Calculations on tetragonal platinum(II) sulfide (space group P4_2/m) (under biaxial strain of +0.75% in the (001) plane) with LAK yield a calculated energy band gap of 0.55 eV. Experimentally, unstrained PtS (P42/mmc) has an optical gap of 0.8 eV (300 K, direct).